Within r2SCAN+rVV10, a neutral Cd atom on Ga's site in clean GaAs(111)B-2×2 (1.66 nm² cell) is found to have an average bond length between Cd in the second atomic layer and its host neighbors of 2.63 Å, a mean Cd–host nearest-neighbor distance in the fourth atomic layer of 2.59 Å and a mean bond length ⟨d(Cd–host)⟩ for Cd at a site in the 6th atomic layer of 2.57 Å.